PBEsol on rescaled r²SCAN geometries predicts that a pair of boron and nitrogen interstitials in cubic molybdenum (Im-3m) (108-site cell, pair separation 1.56 Å, 3 common host neighbours, B with 6 and N with 4 Mo neighbours) (remark: not checked against measurements; the interaction reaches far, so further shells and periodic images may matter) has an E$_{bind}$ (> 0 attractive, < 0 repulsive) of -0.601 eV.